Computed values

Formula & Symmetry & Functional & Density [g/cm³] & Energy above the convex hull of competing phases [meV atom⁻¹] & Atomisation energy per atom [eV/atom] & Density of states at the Fermi energy [per eV per atom] \\
\hline
Ba4LaO5 & I4 & r2SCAN meta-GGA & 6.29 & 28 & 5.46 & 0.21 \\
Ba2PtGe3 & Fmmm & r2SCAN meta-GGA & 7.00 & 21 & 4.37 & 0.49 \\